First-principles data

1. amorphous In-Ga-Zn oxide (In:Ga:Zn = 3:1:2), Zn atom (bonded to 4 O; 3.57 Å from the defect) at an O vacancy holding one H (charge +1; as H on metal; the missing O was bonded to 3 In and 1 Ga; nearest metals In at 2.0 Å, In at 2.2 Å, In at 2.3 Å, Ga at 2.8 Å and Zn at 3.2 Å): DFT (r2SCAN) (remark: such values missed their lab check; a learned potential made the glass) ⁶⁷Zn quadrupolar coupling constant C_Q -12.8 MHz, electric field gradient asymmetry parameter 0.80
2. amorphous InGaZnO4 of low density (5.24 g/cm³), Zn atom (bonded to 4 O; 3.62 Å from the defect) at an O vacancy holding one H (charge -1; as H on metal; the missing O was bonded to 2 Ga and 1 Zn; nearest metals Ga at 1.8 Å, Zn at 2.0 Å, Ga at 2.8 Å, Zn at 3.1 Å and Zn at 3.6 Å): LAK on r2SCAN geometries (remark: such values missed their lab check; a learned potential made the glass; it may ionize in a larger cell; metals trap two of the electrons, and in HSE06 such forms are almost never as stable as charge +1) ⁶⁷Zn quadrupolar coupling constant C_Q 30.8 MHz
3. amorphous In-Ga-Zn oxide (In:Ga:Zn = 1:1:2), Zn atom (bonded to 4 O; 2.33 Å from the defect) at interstitial H (charge -1; as H on metal; nearest metals Ga at 1.6 Å, Zn at 1.9 Å, Zn at 2.3 Å, In at 3.0 Å and Zn at 3.2 Å): LAK on r2SCAN geometries (remark: such values missed their lab check; a learned potential made the glass; usually not the lowest form at this charge; includes a lasting rearrangement of the glass) ⁶⁷Zn quadrupolar coupling constant C_Q 28.1 MHz
4. amorphous InGaZnO_x (In/Ga/Zn molar ratio 1/3/6), Zn atom (bonded to 4 O; 3.69 Å from the defect) at interstitial H (charge -1; as a hydroxyl; nearest metals Zn at 2.4 Å, Zn at 2.5 Å, Ga at 2.8 Å, Ga at 2.9 Å and Zn at 2.9 Å): LAK on r2SCAN geometries (remark: such values missed their lab check; a learned potential made the glass; it may ionize in a larger cell; metals trap two of the electrons, and in HSE06 such forms are almost never as stable as charge +1; the sign means little, as η is near 1) ⁶⁷Zn quadrupolar coupling constant C_Q 17.3 MHz
5. amorphous InGaZnO_x (In/Ga/Zn molar ratio 4/1/1), Zn atom (neighbours O at 1.92, 1.98 and 2.06 Å; H at 1.74 Å; nearest metal Zn at 2.74 Å; 1.74 Å from the defect) at interstitial H (charge -1; as H on metal; nearest metals Zn at 1.7 Å, In at 2.3 Å, In at 2.4 Å, In at 2.5 Å and In at 3.0 Å): HSE06 on r2SCAN geometries (remark: such values missed their lab check; a learned potential made the glass; usually not the lowest form at this charge; includes a lasting rearrangement of the glass; the sign means little, as η is near 1) ⁶⁷Zn quadrupolar coupling constant C_Q 24.0 MHz, electric field gradient asymmetry parameter 0.92
6. amorphous Ga-Zn mixed oxide with a molar Ga-to-Zn ratio of 1:5, Zn atom (bonded to 4 O; 2.81 Å from the defect) at interstitial H (charge +1; as a hydroxyl; nearest metals Zn at 2.4 Å, Zn at 2.4 Å, Zn at 2.6 Å, Zn at 2.8 Å and Zn at 2.8 Å): HSE06 on r2SCAN geometries (remark: such values missed their lab check; a learned potential made the glass; includes a lasting rearrangement of the glass) ⁶⁷Zn quadrupolar coupling constant C_Q -23.8 MHz
7. amorphous InGaZnO_x (In/Ga/Zn molar ratio 1/1/4), Zn atom (with a share of the trapped electrons; neighbours O at 2.04, 2.07 and 2.11 Å; nearest metal Zn at 2.67 Å; 1.57 Å from the defect) at an O vacancy holding one H (charge -1; as H on metal; the missing O was bonded to 1 Ga and 2 Zn; nearest metals Zn at 1.6 Å, Zn at 1.7 Å, Zn at 2.1 Å, Zn at 2.2 Å and Zn at 3.3 Å): HSE06 on r2SCAN geometries (remark: such values missed their lab check; a learned potential made the glass; it may ionize in a larger cell; metals trap two of the electrons, and in HSE06 such forms are almost never as stable as charge +1; includes a lasting rearrangement of the glass) ⁶⁷Zn quadrupolar coupling constant C_Q -13.0 MHz, electric field gradient asymmetry parameter 0.71
8. amorphous In-Zn mixed oxide with a molar In-to-Zn ratio of 1:3, Zn atom (neighbours O at 1.93, 1.98 and 2.00 Å; H at 1.69 Å; nearest metal Zn at 2.83 Å; 1.69 Å from the defect) at an O vacancy holding one H (charge +1; as H on metal; the missing O was bonded to 1 In and 3 Zn; nearest metals Zn at 1.9 Å, Zn at 2.0 Å, In at 2.3 Å, Zn at 2.4 Å and Zn at 3.1 Å): DFT (r2SCAN) (remark: such values missed their lab check; a learned potential made the glass) ⁶⁷Zn quadrupolar coupling constant C_Q 9.2 MHz, electric field gradient asymmetry parameter 0.42